Relaxed structures from a DFT study of Mo on Nb's site at the 1/2⟨111⟩ edge dislocation in Nb (Im-3m)

They can include metastable forms and reference structures, such as a clean host or a free molecule. Learned potentials proposed many of the starting structures, and made any amorphous part.

The defect in the dipole's cell (MoNb413), relaxed in PBEsol with the first 234 atoms held:
414
Lattice="32.6508 0 0 0.5205 27.8185 -2.6723 0 0 8.0168" pbc="T T T"
Nb 0.674 17.587 -1.374
Nb 3.41 17.716 -1.375
Nb 6.192 17.789 -1.361
Nb 11.954 26.943 -1.353
Nb 9.033 27.004 -1.351
Nb 8.995 17.804 -1.336
Nb 33.038 22.281 -1.326
Nb 3.279 22.367 -1.34
Nb 6.155 22.422 -1.344
Nb 9.017 22.437 -1.348
Nb 32.827 26.71 -1.335
Nb 3.171 26.859 -1.346
Nb 6.121 26.969 -1.348
Nb 3.302 5.685 -0.053
Nb 6.39 5.885 -0.086
Nb 30.233 0.993 -0.014
Nb 0.581 1.146 -0.026
Nb 3.584 1.307 -0.032
Nb 12.477 1.31 0.004
Nb 6.557 1.438 -0.029
Nb 9.505 1.443 -0.002
Nb 21.5 5.403 -0.008
Nb 24.36 5.384 -0.013
Nb 27.224 5.407 -0.016
Nb 18.624 5.462 0.002
Nb 30.104 5.469 -0.021
Nb 0.351 5.561 -0.037
Nb 15.724 5.557 0.021
Nb 12.765 5.692 0.037
Nb 29.946 10.129 0.016
Nb 32.67 10.267 0.012
Nb 2.693 10.448 0
Nb 13.425 10.468 -0.014
Nb 5.356 10.669 -0.003
Nb 10.761 10.688 -0.009
Nb 8.059 10.792 -0.005
Nb 32.517 15.11 -0.025
Nb 2.559 15.285 -0.034
Nb 5.293 15.411 -0.029
Nb 10.831 15.423 0.014
Nb 8.061 15.461 -0.008
Nb 2.405 20.04 -0.023
Nb 5.227 20.105 -0.019
Nb 8.063 20.132 -0.009
Nb 2.25 24.59 0.007
Nb 5.172 24.683 -0.001
Nb 8.065 24.728 -0.011
Nb 10.952 24.707 -0.021
Nb 9.659 5.895 0.06
Nb 4.67 8.166 1.25
Nb 7.227 8.385 1.241
Nb 20.5 3.145 1.339
Nb 23.394 3.094 1.328
Nb 26.281 3.11 1.319
Nb 17.57 3.249 1.349
Nb 29.187 3.184 1.31
Nb 32.135 3.3 1.299
Nb 2.482 3.455 1.286
Nb 5.515 3.633 1.29
Nb 8.533 3.694 1.328
Nb 20.587 7.726 1.312
Nb 23.418 7.691 1.316
Nb 26.255 7.699 1.328
Nb 29.085 7.746 1.334
Nb 17.778 7.8 1.318
Nb 31.895 7.833 1.331
Nb 15.009 7.916 1.344
Nb 2.006 7.959 1.305
Nb 31.684 12.628 1.341
Nb 1.711 12.812 1.332
Nb 4.395 12.996 1.317
Nb 7.131 13.103 1.322
Nb 9.905 13.091 1.343
Nb 1.579 17.634 1.296
Nb 4.333 17.747 1.3
Nb 7.125 17.8 1.319
Nb 9.928 17.796 1.343
Nb 1.353 22.313 1.34
Nb 4.239 22.39 1.33
Nb 7.11 22.431 1.327
Nb 9.97 22.432 1.323
Nb 30.823 26.603 1.343
Nb 1.178 26.762 1.334
Nb 4.16 26.903 1.324
Nb 12.938 26.906 1.319
Nb 7.095 26.991 1.324
Nb 10.002 26.994 1.32
Nb 14.587 3.4 1.363
Nb 11.556 3.588 1.361
Nb 12.324 8.103 1.392
Nb 9.76 8.363 1.449
Nb 1.583 1.199 2.643
Nb 4.579 1.356 2.639
Nb 7.54 1.46 2.65
Nb 31.067 5.497 2.647
Nb 1.327 5.598 2.631
Nb 4.307 5.744 2.611
Nb 7.445 5.911 2.619
Nb 0.761 15.171 2.644
Nb 3.465 15.334 2.638
Nb 6.213 15.436 2.649
Nb 3.344 20.066 2.65
Nb 28.252 0.904 2.662
Nb 31.23 1.042 2.654
Nb 13.477 1.254 2.675
Nb 10.491 1.409 2.674
Nb 19.585 5.438 2.669
Nb 22.454 5.392 2.662
Nb 25.314 5.388 2.658
Nb 28.182 5.424 2.655
Nb 16.697 5.521 2.687
Nb 13.761 5.641 2.702
Nb 10.708 5.841 2.738
Nb 28.101 10.064 2.683
Nb 30.86 10.171 2.688
Nb 0.913 10.322 2.68
Nb 14.311 10.4 2.653
Nb 3.578 10.52 2.668
Nb 11.655 10.622 2.663
Nb 6.257 10.727 2.669
Nb 8.96 10.781 2.669
Nb 8.987 15.458 2.673
Nb 0.537 19.975 2.656
Nb 6.172 20.118 2.656
Nb 9.008 20.131 2.667
Nb 32.925 24.504 2.688
Nb 3.228 24.626 2.676
Nb 6.139 24.705 2.668
Nb 9.026 24.729 2.659
Nb 5.519 8.267 3.889
Nb 21.468 3.121 4.008
Nb 24.356 3.092 3.997
Nb 27.246 3.13 3.988
Nb 18.552 3.208 4.018
Nb 30.165 3.218 3.98
Nb 0.478 3.348 3.967
Nb 15.587 3.345 4.031
Nb 3.492 3.516 3.958
Nb 12.568 3.525 4.036
Nb 6.523 3.672 3.973
Nb 9.539 3.677 4.014
Nb 21.529 7.71 3.985
Nb 24.364 7.689 3.992
Nb 27.2 7.711 4.003
Nb 18.711 7.77 3.987
Nb 30.025 7.771 4.008
Nb 0.172 7.871 3.996
Nb 15.926 7.873 4.006
Nb 2.905 8.016 3.965
Nb 13.208 8.029 4.043
Nb 8.07 8.384 3.988
Nb 32.579 12.689 4.011
Nb 2.602 12.876 4
Nb 5.299 13.046 3.986
Nb 8.057 13.111 4.001
Nb 10.819 13.059 4.019
Nb 2.492 17.678 3.969
Nb 5.261 17.772 3.977
Nb 8.06 17.805 4
Nb 2.317 22.342 4.008
Nb 5.198 22.408 4.001
Nb 8.063 22.436 3.999
Nb 31.825 26.657 4.012
Nb 2.176 26.812 4.002
Nb 5.144 26.94 3.997
Nb 8.065 27.003 3.995
Nb 10.976 26.972 3.992
Nb 10.613 8.295 4.126
Nb 29.24 0.946 5.333
Nb 32.231 1.093 5.322
Nb 14.479 1.197 5.348
Nb 2.585 1.254 5.315
Nb 5.571 1.402 5.312
Nb 11.483 1.362 5.349
Nb 8.523 1.462 5.334
Nb 20.543 5.418 5.339
Nb 23.407 5.386 5.333
Nb 26.268 5.395 5.329
Nb 29.142 5.445 5.326
Nb 32.032 5.528 5.313
Nb 2.31 5.639 5.299
Nb 5.342 5.82 5.266
Nb 15.199 10.337 5.321
Nb 1.804 10.383 5.349
Nb 12.541 10.544 5.335
Nb 4.464 10.599 5.34
Nb 9.86 10.743 5.339
Nb 7.158 10.771 5.339
Nb 1.658 15.23 5.313
Nb 4.376 15.377 5.312
Nb 7.136 15.454 5.328
Nb 1.47 20.009 5.324
Nb 4.285 20.088 5.324
Nb 7.117 20.128 5.332
Nb 9.954 20.126 5.343
Nb 4.203 24.656 5.346
Nb 7.102 24.72 5.337
Nb 9.988 24.722 5.328
Nb 17.661 5.49 5.352
Nb 14.746 5.596 5.37
Nb 11.752 5.76 5.393
Nb 8.58 5.912 5.356
Nb 29.026 10.093 5.359
Nb 31.768 10.217 5.36
Nb 9.91 15.445 5.353
Nb 1.266 24.55 5.356
Nb 31.147 3.257 6.648
Nb 1.477 3.4 6.634
Nb 4.504 3.579 6.631
Nb 3.794 8.084 6.621
Nb 6.368 8.347 6.551
Nb 22.432 3.104 6.676
Nb 25.318 3.097 6.667
Nb 19.529 3.174 6.687
Nb 28.215 3.155 6.657
Nb 16.581 3.294 6.699
Nb 13.58 3.459 6.709
Nb 10.547 3.64 6.699
Nb 7.53 3.692 6.659
Nb 19.647 7.746 6.658
Nb 22.473 7.699 6.658
Nb 25.31 7.691 6.669
Nb 28.143 7.726 6.677
Nb 16.848 7.834 6.669
Nb 30.961 7.8 6.679
Nb 1.093 7.912 6.66
Nb 14.101 7.968 6.701
Nb 8.903 8.386 6.742
Nb 0.82 12.751 6.68
Nb 3.497 12.938 6.667
Nb 11.725 13.014 6.689
Nb 6.211 13.083 6.66
Nb 8.982 13.107 6.681
Nb 11.458 8.194 6.768
Nb 25.28 17.046 -1.351
Nb 27.979 17.203 -1.352
Nb 19.902 17.303 -1.35
Nb 30.64 17.417 -1.362
Nb 23.777 21.899 -1.375
Nb 20.653 22.073 -1.412
Nb 17.673 22.235 -1.386
Nb 14.76 22.343 -1.368
Nb 11.879 22.411 -1.354
Nb 23.89 26.356 -1.353
Nb 20.928 26.47 -1.363
Nb 17.93 26.642 -1.361
Nb 14.926 26.809 -1.356
Nb 22.577 17.126 -1.339
Nb 17.245 17.511 -1.334
Nb 14.545 17.659 -1.322
Nb 11.787 17.762 -1.321
Nb 27.06 21.975 -1.272
Nb 30.105 22.166 -1.311
Nb 26.839 26.405 -1.326
Nb 29.822 26.55 -1.328
Mo 21.833 19.52 -0.133
Nb 19.272 19.811 -0.054
Nb 19.845 24.307 -0.053
Nb 24.352 0.814 -0.009
Nb 21.44 0.857 -0.004
Nb 27.27 0.869 -0.011
Nb 18.484 0.976 -0.004
Nb 15.483 1.14 0.003
Nb 21.573 10.048 -0.038
Nb 24.371 10.018 -0.019
Nb 27.172 10.043 0.006
Nb 18.806 10.138 -0.041
Nb 16.091 10.28 -0.029
Nb 24.376 14.717 -0.02
Nb 21.62 14.781 -0.033
Nb 27.138 14.765 -0.001
Nb 18.926 14.949 -0.017
Nb 29.841 14.925 -0.014
Nb 16.255 15.138 0
Nb 13.566 15.307 0.015
Nb 24.347 19.452 -0.017
Nb 29.531 19.785 0.025
Nb 32.26 19.935 -0.009
Nb 16.511 19.964 -0.022
Nb 10.899 20.117 -0.001
Nb 13.719 20.063 -0.003
Nb 22.871 24.141 -0.034
Nb 25.885 24.137 0.009
Nb 28.914 24.286 0.028
Nb 16.829 24.49 -0.046
Nb 31.931 24.456 0.021
Nb 13.865 24.626 -0.032
Nb 26.925 19.529 0.11
Nb 21.698 21.945 1.202
Nb 20.691 12.445 1.296
Nb 23.448 12.37 1.308
Nb 26.223 12.379 1.333
Nb 28.975 12.472 1.346
Nb 17.978 12.59 1.302
Nb 15.3 12.771 1.319
Nb 12.624 12.958 1.338
Nb 23.48 17.052 1.316
Nb 26.181 17.087 1.317
Nb 20.791 17.235 1.312
Nb 28.866 17.279 1.319
Nb 18.134 17.445 1.331
Nb 31.53 17.479 1.306
Nb 15.453 17.615 1.346
Nb 18.658 22.191 1.278
Nb 15.723 22.31 1.297
Nb 12.837 22.392 1.316
Nb 21.919 26.415 1.312
Nb 24.871 26.352 1.333
Nb 27.83 26.452 1.347
Nb 18.934 26.581 1.312
Nb 15.926 26.754 1.313
Nb 12.712 17.735 1.353
Nb 24.978 21.908 1.36
Nb 28.105 22.058 1.381
Nb 31.088 22.209 1.357
Nb 22.675 19.46 2.505
Nb 22.503 10.03 2.639
Nb 19.723 10.101 2.631
Nb 16.989 10.228 2.638
Nb 22.533 14.743 2.642
Nb 20.117 19.737 2.595
Nb 17.431 19.922 2.637
Nb 20.858 24.238 2.619
Nb 17.826 24.437 2.621
Nb 14.846 24.586 2.636
Nb 11.919 24.686 2.647
Nb 22.414 0.83 2.666
Nb 25.32 0.824 2.663
Nb 19.476 0.927 2.668
Nb 16.486 1.083 2.673
Nb 25.305 10.02 2.662
Nb 25.304 14.718 2.661
Nb 28.045 14.811 2.669
Nb 19.82 14.889 2.651
Nb 30.733 14.989 2.654
Nb 17.147 15.074 2.668
Nb 14.467 15.255 2.683
Nb 11.748 15.393 2.689
Nb 25.216 19.437 2.732
Nb 27.775 19.631 2.746
Nb 30.43 19.845 2.684
Nb 14.653 20.035 2.667
Nb 11.841 20.103 2.671
Nb 23.874 24.125 2.653
Nb 26.892 24.174 2.696
Nb 29.925 24.349 2.702
Nb 22.746 21.924 3.901
Nb 19.657 22.14 3.943
Nb 21.606 12.414 3.971
Nb 24.374 12.362 3.989
Nb 27.144 12.401 4.012
Nb 18.875 12.535 3.97
Nb 29.883 12.519 4.018
Nb 16.189 12.709 3.986
Nb 13.518 12.897 4.004
Nb 24.379 17.036 3.991
Nb 27.083 17.136 3.99
Nb 21.681 17.159 3.998
Nb 19.023 17.382 4
Nb 29.751 17.352 3.986
Nb 32.423 17.536 3.973
Nb 16.355 17.565 4.015
Nb 13.632 17.7 4.024
Nb 10.859 17.783 4.021
Nb 29.109 22.12 4.044
Nb 32.067 22.246 4.025
Nb 16.699 22.276 3.964
Nb 10.923 22.424 3.993
Nb 13.799 22.369 3.983
Nb 22.906 26.381 3.985
Nb 25.854 26.374 4.014
Nb 19.934 26.525 3.981
Nb 28.824 26.498 4.018
Nb 16.928 26.697 3.982
Nb 13.929 26.86 3.99
Nb 26.002 21.918 4.081
Nb 23.555 19.447 5.243
Nb 23.383 0.817 5.337
Nb 26.292 0.843 5.334
Nb 20.46 0.887 5.34
Nb 17.485 1.029 5.342
Nb 23.436 10.022 5.318
Nb 26.239 10.028 5.343
Nb 20.646 10.071 5.304
Nb 17.894 10.181 5.306
Nb 23.454 14.726 5.32
Nb 26.226 14.732 5.34
Nb 20.719 14.832 5.317
Nb 28.946 14.865 5.337
Nb 18.035 15.015 5.333
Nb 31.625 15.05 5.322
Nb 15.362 15.197 5.35
Nb 21.01 19.656 5.273
Nb 18.346 19.874 5.304
Nb 31.343 19.893 5.345
Nb 15.585 20.003 5.335
Nb 12.782 20.085 5.342
Nb 24.875 24.123 5.339
Nb 21.864 24.187 5.297
Nb 18.831 24.381 5.288
Nb 15.832 24.543 5.303
Nb 12.889 24.659 5.315
Nb 12.66 15.354 5.361
Nb 28.653 19.713 5.389
Nb 27.901 24.225 5.373
Nb 30.932 24.404 5.371
Nb 26.085 19.454 5.462
Nb 22.526 12.387 6.646
Nb 19.78 12.488 6.64
Nb 25.298 12.368 6.67
Nb 28.061 12.432 6.688
Nb 17.082 12.648 6.652
Nb 30.785 12.572 6.689
Nb 14.409 12.833 6.669

The defect in the dipole's cell (MoNb413), relaxed in PBEsol with the first 232 atoms held:
414
Lattice="32.6508 0 0 0.5205 27.8185 -2.6723 0 0 8.0168" pbc="T T T"
Nb 6.192 17.789 -1.361
Nb 14.759 22.342 -1.365
Nb 11.879 22.409 -1.353
Nb 17.927 26.644 -1.361
Nb 14.924 26.809 -1.356
Nb 11.954 26.943 -1.353
Nb 9.033 27.004 -1.351
Nb 14.547 17.658 -1.321
Nb 8.995 17.804 -1.336
Nb 11.789 17.762 -1.32
Nb 6.155 22.422 -1.344
Nb 9.017 22.437 -1.348
Nb 3.171 26.859 -1.346
Nb 6.121 26.969 -1.348
Nb 3.302 5.685 -0.053
Nb 6.39 5.885 -0.086
Nb 18.482 0.978 -0.004
Nb 0.581 1.146 -0.026
Nb 15.481 1.141 0.003
Nb 3.584 1.307 -0.032
Nb 12.477 1.31 0.004
Nb 6.557 1.438 -0.029
Nb 9.505 1.443 -0.002
Nb 21.5 5.403 -0.008
Nb 24.36 5.384 -0.013
Nb 27.224 5.407 -0.016
Nb 18.624 5.462 0.002
Nb 30.104 5.469 -0.021
Nb 0.351 5.561 -0.037
Nb 15.724 5.557 0.021
Nb 12.765 5.692 0.037
Nb 18.805 10.137 -0.041
Nb 16.091 10.279 -0.03
Nb 2.693 10.448 0
Nb 13.425 10.468 -0.014
Nb 5.356 10.669 -0.003
Nb 10.761 10.688 -0.009
Nb 8.059 10.792 -0.005
Nb 16.256 15.135 0.001
Nb 13.566 15.306 0.016
Nb 5.293 15.411 -0.029
Nb 10.831 15.423 0.014
Nb 8.061 15.461 -0.008
Nb 8.063 20.132 -0.009
Nb 10.899 20.116 -0.001
Nb 13.72 20.061 -0.001
Nb 13.863 24.626 -0.031
Nb 5.172 24.683 -0.001
Nb 8.065 24.728 -0.011
Nb 10.952 24.707 -0.021
Nb 9.659 5.895 0.06
Nb 4.67 8.166 1.25
Nb 7.227 8.385 1.241
Nb 20.5 3.145 1.339
Nb 23.394 3.094 1.328
Nb 26.281 3.11 1.319
Nb 17.57 3.249 1.349
Nb 29.187 3.184 1.31
Nb 32.135 3.3 1.299
Nb 2.482 3.455 1.286
Nb 5.515 3.633 1.29
Nb 8.533 3.694 1.328
Nb 20.587 7.726 1.312
Nb 23.418 7.691 1.316
Nb 26.255 7.699 1.328
Nb 29.085 7.746 1.334
Nb 17.778 7.8 1.318
Nb 31.895 7.833 1.331
Nb 15.009 7.916 1.344
Nb 2.006 7.959 1.305
Nb 15.299 12.77 1.318
Nb 4.395 12.996 1.317
Nb 12.624 12.958 1.338
Nb 7.131 13.103 1.322
Nb 9.905 13.091 1.343
Nb 15.454 17.611 1.349
Nb 7.125 17.8 1.319
Nb 9.928 17.796 1.343
Nb 15.723 22.312 1.301
Nb 7.11 22.431 1.327
Nb 9.97 22.432 1.323
Nb 12.837 22.391 1.317
Nb 15.924 26.755 1.314
Nb 4.16 26.903 1.324
Nb 12.938 26.906 1.319
Nb 7.095 26.991 1.324
Nb 10.002 26.994 1.32
Nb 14.587 3.4 1.363
Nb 11.556 3.588 1.361
Nb 12.324 8.103 1.392
Nb 9.76 8.363 1.449
Nb 12.713 17.734 1.354
Nb 1.583 1.199 2.643
Nb 4.579 1.356 2.639
Nb 7.54 1.46 2.65
Nb 31.067 5.497 2.647
Nb 1.327 5.598 2.631
Nb 4.307 5.744 2.611
Nb 7.445 5.911 2.619
Nb 19.723 10.1 2.63
Nb 16.988 10.227 2.637
Nb 6.213 15.436 2.649
Nb 14.843 24.587 2.638
Nb 11.918 24.685 2.648
Nb 19.474 0.93 2.667
Nb 16.484 1.085 2.673
Nb 13.477 1.254 2.675
Nb 10.491 1.409 2.674
Nb 19.585 5.438 2.669
Nb 22.454 5.392 2.662
Nb 25.314 5.388 2.658
Nb 28.182 5.424 2.655
Nb 16.697 5.521 2.687
Nb 13.761 5.641 2.702
Nb 10.708 5.841 2.738
Nb 14.311 10.4 2.653
Nb 3.578 10.52 2.668
Nb 11.655 10.622 2.663
Nb 6.257 10.727 2.669
Nb 8.96 10.781 2.669
Nb 14.467 15.253 2.684
Nb 11.748 15.392 2.689
Nb 8.987 15.458 2.673
Nb 14.654 20.033 2.669
Nb 6.172 20.118 2.656
Nb 9.008 20.131 2.667
Nb 11.842 20.102 2.672
Nb 6.139 24.705 2.668
Nb 9.026 24.729 2.659
Nb 5.519 8.267 3.889
Nb 21.468 3.121 4.008
Nb 24.356 3.092 3.997
Nb 27.246 3.13 3.988
Nb 18.552 3.208 4.018
Nb 30.165 3.218 3.98
Nb 0.478 3.348 3.967
Nb 15.587 3.345 4.031
Nb 3.492 3.516 3.958
Nb 12.568 3.525 4.036
Nb 6.523 3.672 3.973
Nb 9.539 3.677 4.014
Nb 21.529 7.71 3.985
Nb 24.364 7.689 3.992
Nb 27.2 7.711 4.003
Nb 18.711 7.77 3.987
Nb 30.025 7.771 4.008
Nb 0.172 7.871 3.996
Nb 15.926 7.873 4.006
Nb 2.905 8.016 3.965
Nb 13.208 8.029 4.043
Nb 8.07 8.384 3.988
Nb 16.19 12.708 3.986
Nb 13.518 12.897 4.004
Nb 5.299 13.046 3.986
Nb 8.057 13.111 4.001
Nb 10.819 13.059 4.019
Nb 13.632 17.699 4.026
Nb 8.06 17.805 4
Nb 10.86 17.782 4.021
Nb 8.063 22.436 3.999
Nb 10.923 22.423 3.994
Nb 13.797 22.369 3.985
Nb 16.925 26.699 3.984
Nb 5.144 26.94 3.997
Nb 13.928 26.86 3.991
Nb 8.065 27.003 3.995
Nb 10.976 26.972 3.992
Nb 10.613 8.295 4.126
Nb 17.484 1.03 5.343
Nb 14.479 1.197 5.348
Nb 2.585 1.254 5.315
Nb 5.571 1.402 5.312
Nb 11.483 1.362 5.349
Nb 8.523 1.462 5.334
Nb 20.543 5.418 5.339
Nb 23.407 5.386 5.333
Nb 26.268 5.395 5.329
Nb 29.142 5.445 5.326
Nb 32.032 5.528 5.313
Nb 2.31 5.639 5.299
Nb 5.342 5.82 5.266
Nb 17.893 10.18 5.306
Nb 15.199 10.337 5.321
Nb 1.804 10.383 5.349
Nb 12.541 10.544 5.335
Nb 4.464 10.599 5.34
Nb 9.86 10.743 5.339
Nb 7.158 10.771 5.339
Nb 7.136 15.454 5.328
Nb 15.585 20 5.336
Nb 7.117 20.128 5.332
Nb 9.954 20.126 5.343
Nb 12.782 20.083 5.344
Nb 15.83 24.543 5.306
Nb 7.102 24.72 5.337
Nb 9.988 24.722 5.328
Nb 12.888 24.658 5.317
Nb 17.661 5.49 5.352
Nb 14.746 5.596 5.37
Nb 11.752 5.76 5.393
Nb 8.58 5.912 5.356
Nb 15.363 15.196 5.351
Nb 9.91 15.445 5.353
Nb 12.66 15.353 5.362
Nb 31.147 3.257 6.648
Nb 1.477 3.4 6.634
Nb 4.504 3.579 6.631
Nb 3.794 8.084 6.621
Nb 6.368 8.347 6.551
Nb 22.432 3.104 6.676
Nb 25.318 3.097 6.667
Nb 19.529 3.174 6.687
Nb 28.215 3.155 6.657
Nb 16.581 3.294 6.699
Nb 13.58 3.459 6.709
Nb 10.547 3.64 6.699
Nb 7.53 3.692 6.659
Nb 19.647 7.746 6.658
Nb 22.473 7.699 6.658
Nb 25.31 7.691 6.669
Nb 28.143 7.726 6.677
Nb 16.848 7.834 6.669
Nb 30.961 7.8 6.679
Nb 1.093 7.912 6.66
Nb 14.101 7.968 6.701
Nb 8.903 8.386 6.742
Nb 17.082 12.647 6.652
Nb 14.409 12.833 6.669
Nb 11.725 13.014 6.689
Nb 6.211 13.083 6.66
Nb 8.982 13.107 6.681
Nb 11.458 8.194 6.768
Nb 25.284 17.042 -1.352
Nb 22.584 17.105 -1.351
Nb 30.642 17.419 -1.361
Nb 0.673 17.591 -1.372
Nb 3.409 17.717 -1.375
Nb 23.754 21.911 -1.398
Nb 20.64 22.091 -1.404
Nb 17.668 22.239 -1.384
Nb 23.894 26.358 -1.352
Nb 20.928 26.479 -1.363
Nb 27.982 17.207 -1.346
Nb 19.909 17.309 -1.349
Nb 17.247 17.506 -1.334
Nb 30.094 22.16 -1.305
Nb 33.037 22.28 -1.323
Nb 3.278 22.369 -1.339
Nb 26.842 26.394 -1.329
Nb 29.818 26.543 -1.329
Nb 32.824 26.708 -1.334
Nb 27.038 21.915 -1.227
Nb 21.862 19.566 -0.136
Nb 19.245 19.816 -0.052
Nb 19.834 24.321 -0.051
Nb 24.356 0.814 -0.008
Nb 21.442 0.858 -0.005
Nb 27.271 0.867 -0.012
Nb 30.231 0.992 -0.014
Nb 21.573 10.047 -0.038
Nb 24.372 10.018 -0.019
Nb 27.171 10.044 0.005
Nb 29.944 10.13 0.016
Nb 32.669 10.267 0.012
Nb 24.379 14.717 -0.018
Nb 21.623 14.781 -0.033
Nb 27.141 14.766 -0.003
Nb 18.928 14.949 -0.017
Nb 29.844 14.926 -0.013
Nb 32.518 15.114 -0.025
Nb 2.558 15.286 -0.033
Nb 24.443 19.45 -0.038
Nb 29.503 19.779 0.025
Nb 32.26 19.939 -0.006
Nb 2.405 20.042 -0.021
Nb 16.512 19.962 -0.018
Nb 5.226 20.106 -0.019
Nb 25.879 24.128 0.009
Nb 22.865 24.152 -0.033
Nb 28.902 24.271 0.029
Nb 16.822 24.495 -0.044
Nb 31.923 24.451 0.022
Nb 2.247 24.59 0.008
Mo 26.952 19.483 0.103
Nb 20.691 12.444 1.294
Nb 23.449 12.371 1.309
Nb 26.222 12.383 1.333
Nb 28.975 12.474 1.345
Nb 17.977 12.589 1.302
Nb 31.683 12.63 1.341
Nb 1.711 12.813 1.332
Nb 23.486 17.057 1.316
Nb 26.19 17.108 1.305
Nb 20.794 17.232 1.319
Nb 28.873 17.273 1.318
Nb 18.137 17.445 1.334
Nb 31.533 17.485 1.305
Nb 1.579 17.637 1.298
Nb 4.333 17.748 1.301
Nb 24.932 21.9 1.335
Nb 21.676 22.008 1.25
Nb 18.648 22.197 1.285
Nb 1.352 22.314 1.343
Nb 4.24 22.391 1.331
Nb 21.921 26.427 1.31
Nb 24.875 26.352 1.333
Nb 27.829 26.441 1.347
Nb 18.93 26.587 1.311
Nb 30.821 26.6 1.342
Nb 1.174 26.761 1.333
Nb 28.084 22.038 1.387
Nb 31.083 22.204 1.358
Nb 22.697 19.476 2.519
Nb 22.504 10.03 2.639
Nb 22.533 14.742 2.64
Nb 19.822 14.887 2.648
Nb 0.761 15.174 2.644
Nb 3.464 15.335 2.639
Nb 20.127 19.748 2.602
Nb 17.429 19.921 2.645
Nb 20.848 24.255 2.622
Nb 17.819 24.441 2.623
Nb 22.417 0.833 2.666
Nb 25.323 0.821 2.662
Nb 28.25 0.9 2.66
Nb 31.228 1.04 2.654
Nb 25.306 10.021 2.662
Nb 28.1 10.066 2.683
Nb 30.859 10.172 2.688
Nb 0.912 10.323 2.68
Nb 25.302 14.723 2.659
Nb 28.045 14.814 2.667
Nb 30.737 14.991 2.655
Nb 17.147 15.074 2.668
Nb 25.23 19.444 2.721
Nb 27.776 19.616 2.718
Nb 30.428 19.845 2.684
Nb 0.535 19.977 2.656
Nb 3.343 20.068 2.652
Nb 23.874 24.128 2.654
Nb 26.885 24.163 2.696
Nb 29.917 24.342 2.704
Nb 32.922 24.504 2.69
Nb 3.227 24.627 2.677
Nb 22.736 21.936 3.907
Nb 19.643 22.15 3.949
Nb 21.606 12.41 3.969
Nb 24.373 12.362 3.989
Nb 27.144 12.407 4.01
Nb 18.876 12.535 3.97
Nb 29.883 12.52 4.018
Nb 32.578 12.69 4.011
Nb 2.602 12.876 4
Nb 24.384 17.037 3.989
Nb 27.088 17.136 3.984
Nb 21.685 17.159 3.993
Nb 19.025 17.38 4.001
Nb 29.753 17.353 3.986
Nb 32.423 17.539 3.974
Nb 16.355 17.562 4.016
Nb 2.491 17.68 3.969
Nb 5.26 17.772 3.977
Nb 29.092 22.109 4.047
Nb 32.059 22.246 4.026
Nb 2.314 22.343 4.009
Nb 16.691 22.277 3.966
Nb 5.197 22.409 4.001
Nb 22.91 26.387 3.985
Nb 25.859 26.367 4.014
Nb 19.932 26.531 3.982
Nb 28.822 26.492 4.019
Nb 31.822 26.655 4.014
Nb 2.174 26.812 4.002
Nb 25.993 21.908 4.082
Nb 23.567 19.442 5.237
Nb 21.009 19.668 5.248
Nb 23.387 0.817 5.337
Nb 26.294 0.842 5.332
Nb 20.461 0.89 5.339
Nb 29.237 0.944 5.332
Nb 32.229 1.092 5.322
Nb 23.437 10.021 5.318
Nb 26.24 10.029 5.343
Nb 20.646 10.07 5.304
Nb 23.452 14.723 5.317
Nb 26.225 14.733 5.337
Nb 20.719 14.83 5.315
Nb 28.946 14.868 5.335
Nb 18.038 15.013 5.335
Nb 31.625 15.051 5.322
Nb 1.656 15.233 5.313
Nb 4.375 15.378 5.312
Nb 18.344 19.874 5.305
Nb 1.468 20.012 5.325
Nb 4.284 20.089 5.324
Nb 24.876 24.119 5.34
Nb 21.858 24.198 5.298
Nb 18.823 24.386 5.292
Nb 4.201 24.657 5.346
Nb 29.025 10.095 5.359
Nb 31.767 10.218 5.36
Nb 28.661 19.703 5.393
Nb 31.341 19.895 5.353
Nb 27.89 24.207 5.375
Nb 30.923 24.398 5.372
Nb 1.261 24.548 5.357
Nb 26.107 19.439 5.468
Nb 22.526 12.385 6.646
Nb 19.781 12.486 6.64
Nb 25.299 12.368 6.67
Nb 28.062 12.434 6.687
Nb 30.784 12.573 6.689
Nb 0.819 12.752 6.68
Nb 3.496 12.939 6.666
